formula & symmetry & system & method & remark & result \\
\hline
TaIr & I41/amd & (100) surface, 9.7 Å film & mBEEF & - & DOS within ~0.2 eV of E$_{F}$ 0.772 states/eV per atom \\
GaNi$_{2}$Si & P4/mmm & (110) face, t$_{film}$ = 7.9 Å & DFT-PBEsol & - & DOS within ~0.2 eV of E$_{F}$ 0.512 states/eV per atom \\
Ag$_{2}$In$_{4}$LaPd & R$\bar{3}$m & (10$\bar{1}$0) face, t$_{film}$ = 6.7 Å & r²SCAN+SOC & - & DOS within ~0.2 eV of E$_{F}$ 0.527 states/eV per atom \\
LaYInGa & - & (110) film, about 8 Å thick, with Pb for the outermost In & DFT-PBEsol & - & DOS within ~0.2 eV of E$_{F}$ 0.923 states/eV per atom \\
CCr$_{2}$Rh$_{2}$ & R$\bar{3}$m & - & DFT-PBEsol & - & DOS within ~0.2 eV of E$_{F}$ 0.870 states/eV per atom \\
Ru$_{5}$Si$_{4}$Ta & P4/mmm & (110) face, t$_{film}$ = 4.1 Å & SOGGA & - & DOS within ~0.2 eV of E$_{F}$ 0.862 states/eV per atom \\
InNp$_{2}$Pt$_{2}$ & P4/mbm & - & DFT (LDA) & not the ground state & DOS within ~0.2 eV of E$_{F}$ 3.430 states/eV per atom; spin polarization near the Fermi level 81.53 %; highest spin moment of any atom 3.239 Bohr magnetons \\
NbRh & P2/m & - & DFT-PBEsol & - & DOS within ~0.2 eV of E$_{F}$ 0.994 states/eV per atom \\
InPdPtSc & F$\bar{4}$3m & (110) face, t$_{film}$ = 6.9 Å & DFT (r2SCAN) & - & DOS within ~0.2 eV of E$_{F}$ 0.521 states/eV per atom \\
La$_{2}$Pd$_{2}$Sn & P4/mbm & (100) face, t$_{film}$ = 7.8 Å & TM & - & DOS within ~0.2 eV of E$_{F}$ 0.622 states/eV per atom \\
Zr3Se2 & I4/mmm & - & DFT-PBEsol & - & DOS within ~0.2 eV of E$_{F}$ 0.450 states/eV per atom; Voigt–Reuss–Hill shear modulus 51.57 GPa; VRH-averaged elastic modulus E 125.7 GPa; single-crystal elastic constant C11 184.6 GPa; single-crystal elastic constant C12 108.8 GPa; single-crystal elastic constant C13 43.48 GPa \\
Au$_{4}$MgYZn$_{2}$ & R$\bar{3}$m & (11$\bar{2}$0) face, t$_{film}$ = 9.0 Å & BEEF-vdW & - & DOS within ~0.2 eV of E$_{F}$ 0.466 states/eV per atom \\
CoNi$_{4}$ & I4/m & (101) face, t$_{film}$ = 8.8 Å & DFT (r2SCAN) & - & DOS within ~0.2 eV of E$_{F}$ 1.081 states/eV per atom; spin polarization near the Fermi level -75.41 %; highest spin moment of any atom 2.065 Bohr magnetons \\
KMnTe2 & I-4m2 & (100) surface, 6.4 Å film & TM & doubtful & DOS within ~0.2 eV of E$_{F}$ 0.366 states/eV per atom; spin polarization near the Fermi level -55.86 %; highest spin moment of any atom 4.197 Bohr magnetons \\
Ba$_{2}$Rh & P$\bar{3}$m1 & (11$\bar{2}$0) face, t$_{film}$ = 4.4 Å & DFT (r2SCAN) & - & DOS within ~0.2 eV of E$_{F}$ 0.952 states/eV per atom \\
ScRhPtZn & F-43m & (110) surface, 4.4 Å film & vdW-DF2 & - & DOS within ~0.2 eV of E$_{F}$ 0.380 states/eV per atom \\
CeNiZn & P-62m & - & DFT-PBEsol & - & DOS within ~0.2 eV of E$_{F}$ 1.441 states/eV per atom \\
Au$_{5}$Bi$_{4}$Cu & I4 & (110) face, t$_{film}$ = 12.1 Å & hybrid DFT (HSE06) & - & DOS within ~0.2 eV of E$_{F}$ 0.422 states/eV per atom \\
Ni$_{3}$Pt & C2/m & (010) face, t$_{film}$ = 3.9 Å & DFT-PBEsol & - & DOS within ~0.2 eV of E$_{F}$ 1.786 states/eV per atom; spin polarization near the Fermi level -80.70 %; highest spin moment of any atom 0.888 Bohr magnetons \\
BNi$_{6}$Y$_{2}$ & - & film, in (111) orientation,, around 9 Å in thickness, indices relative to the ordered structure's axes & DFT (r2SCAN) & - & DOS within ~0.2 eV of E$_{F}$ 0.497 states/eV per atom \\
LaNiAu2 & Cmcm & (001) surface, 15.0 Å film & hybrid DFT (HSE06) & - & DOS within ~0.2 eV of E$_{F}$ 0.347 states/eV per atom \\
CN$_{3}$Ta$_{4}$ & P$\bar{6}$m2 & (11$\bar{2}$0) face, t$_{film}$ = 4.4 Å & DFT-PBEsol & - & DOS within ~0.2 eV of E$_{F}$ 0.980 states/eV per atom \\
CaPdPtGe2 & I-4m2 & (100) surface, 6.4 Å film & hybrid DFT (HSE06) & - & DOS within ~0.2 eV of E$_{F}$ 0.285 states/eV per atom \\
ordered PdIn$_{0.5}$Ga$_{0.5}$ & P4/mmm & (110) face, t$_{film}$ = 4.3 Å & DFT-PBEsol & - & DOS within ~0.2 eV of E$_{F}$ 0.466 states/eV per atom \\